Within HSE06, without spin-orbit coupling, samarium pyrosilicate (P21/c, monoclinic) (remark: 4f levels left out) is found to have a calculated bandgap of the photodiode absorber of 6.50 eV. The (101) face of InHg8 (I4/mmm, tetragonal) was studied in r2SCAN+rVV10, where its E_surf equals 0.5 J m⁻². AlMgRbF6 (Imma, orthorhombic) was studied in r2SCAN+rVV10, where its bulk modulus K equals 66 GPa. iron monosilicide (Pm-3m, cubic) was studied in DFT (r2SCAN), where its absorption length at 30.4 nm (TDDFT) equals 26.7 nm, its absorption length at 58.4 nm (TDDFT) equals 7.1 nm, its reflectance at a wavelength of 30.4 nm from time-dependent density functional theory equals 0.80 % and its reflectance at a wavelength of 58.4 nm from time-dependent density functional theory equals 36.0 %. Within DFT (r2SCAN), MnCa3O4 (R-3m, rhombohedral) is found to have a maximum on-site magnetic moment of 4.26 μ_B, a volume magnetization μ_0M of 0.00 T and an energy of the lowest non-ferromagnetic order relative to the ferromagnetic state of -12 meV per magnetic atom. SrAu2GeS4 (I222) was studied in r2SCAN+rVV10, where its average volume per atom equals 24 Å³ per atom. BaZn2O3 (Immm) was studied in r2SCAN, of the electrons alone, at long wavelengths, where its Δn equals 0.008 and its n equals 2.090. walstromite (Ca2BaSi3O9) was studied in the Bethe-Salpeter equation (on r2SCAN's bands), where its BSE binding energy of the lowest singlet exciton equals 0.693 eV, its energy of the lowest singlet exciton relative to the lowest triplet equals 79.3 meV, its E(first non-dark singlet) − E(S_1) equals 0.000 meV and its first bright exciton energy above S_1 equals 570 meV. Sr2CaLa2Zr3O12 (P1) was studied in DFT (r2SCAN), where its calculated bandgap energy equals 4.0 eV. LaPd8Cu4 (I4/mmm) was studied in Meep, on r2SCAN, where its extinction ratio of the wire-grid polariser at a wavelength of 365 nm equals 29.9 dB and its transmission of the wire grid at 365 nm equals 67 %. Within the Boltzmann equation for a metal (on r2SCAN's electron-phonon coupling, with PBEsol's spin-orbit correction), Hf3C2S (P63/mmc, hexagonal) is found to have an electron λ_mfp (300 K, r2SCAN, any SOC correction applied) of 15.9 nm, a phonon contribution to the electrical resistivity at room temperature of 21.33 uOhm cm, an electrical resistivity of a square nanowire 8 nm wide at room temperature (r2SCAN, with any SOC correction) of 43.4 uOhm cm, an electron Drude lifetime τ_D at room temperature from r2SCAN, with spin–orbit correction if any of 25.2 fs, a r2SCAN electrical resistivity anisotropy ratio (max/min, including any SOC correction) of 2.06 and a phonon-limited resistivity at room temperature along the most conductive direction (r2SCAN, with any spin-orbit correction) of 17.66 uOhm cm. Within Boltzmann equation in r2SCAN, SrZnO2 (Pnma) is found to have a r2SCAN BTE coherent share of κ_lat at room temperature of 6.28 %, a κ_L anisotropy (max/min) at room temperature from the r²SCAN phonon BTE of 1.67, a lattice thermal conductivity along the least conductive direction at room temperature (BTE, r2SCAN) of 3.90 W/(m·K), an average relative linewidth ⟨Γ/ω⟩ at room temperature from the r2SCAN phonon Boltzmann equation of 2.70 % and a directionally averaged lattice contribution to the thermal conductivity at room temperature (DFT, r2SCAN) of 5.2 W/(m·K). Pd3Rh2 (R-3m, rhombohedral) was studied in DFT (r2SCAN) (remark: the magnetic order is undecided), where its maximum on-site magnetic moment equals 0.15 μ_B, its volume magnetization μ_0M equals 0.10 T, its unsigned degree of spin polarisation at E_F equals 6 % and its energy of the lowest non-ferromagnetic order relative to the ferromagnetic state equals 0.0 meV per magnetic atom. Within DFT (r2SCAN), Au2NbTa2 (I4/mmm, tetragonal) is found to have a total magnetic moment per atom of 0.0 μ_B/atom. Cd2GeS4 (I-42m, tetragonal) was studied in MPB, on r2SCAN+rVV10 with the gap of HSE06, where its minimum pitch between two waveguides at 1550 nm equals 1866 nm. Ti6O2N (P-31m, trigonal) was studied in DFT (r2SCAN), where its electrical resistivity of a square nanowire 8 nm wide at room temperature (r2SCAN, with any SOC correction) equals 93.8 uOhm cm, its electron Drude lifetime τ_D at room temperature from r2SCAN, with spin–orbit correction if any equals 7.4 fs, its electrical resistivity due to phonon scattering at 77 K in the Ziman approximation, using r2SCAN with any correction for spin-orbit interaction equals 7.37 uOhm cm, its plasma frequency ω_p (r²SCAN, with any spin-orbit correction) equals 2.75 eV, its phonon-limited temperature coefficient of resistivity α (300 K) equals 0.417 % per K and its r2SCAN electrical resistivity anisotropy ratio (max/min, including any SOC correction) equals 1.16.